First-principles data

1. monoclinic HfO2 (space group P21/c), Ba on Hf's site next to N on O's site, charge +3, on the O site with 3 Hf at 2.04 to 2.14 Å, atom: Ba with 9 O at 2.31 to 3.19 Å and 1 N at 2.82 Å, part of the defect: HSE06 ΔSCF on r²SCAN geometries (remark: such values missed their lab check, which had only other elements) ΔE$_B$(Ba 3d) relative to Ba_Hf (q = -2) 3.25 eV